Computed values

* SiC in F-43m, No. 216, C primary knock-on atom (PKA), bonded to 4 Si, 184-atom cell at 0 K, kicked about 3° off [111], 68° from pointing at a bonded neighbour, on a line that passes 1.6 Å from the Si atom 3.2 Å ahead, one trajectory after a recoil of 20.6 eV: r2SCAN (remark: not checked against measurements) highest potential energy of any trajectory frame, referenced to the ideal crystal 17.49 eV
* Si3N4, Si primary knock-on atom (PKA), β-Si3N4 structure, bonded to 4 N, 182-atom cell at 0 K, kicked along [0.23 0.03 -0.26 1], 60° from pointing at a bonded neighbour, on a line that passes 1.2 Å from the N atom 3.4 Å ahead, one trajectory after a recoil of 35.7 eV: PBEsol on r2SCAN geometries (remark: not checked against measurements) highest potential energy of any trajectory frame, referenced to the ideal crystal 26.92 eV